Q: What does r²SCAN+rVV10 give for tetragonal BiOBr?
A: The n-type DOS effective mass is 0.46 m₀, the effective density of states in the conduction band at 300 K is 7.8e+18 cm⁻³, the energy separation between the two lowest conduction bands is 0.44 eV, the hole mass is 1.2 m₀, the valence band DOS mass is 3.4 m₀ and the effective density of states at the valence band edge at 300 K is 1.5e+20 cm⁻³.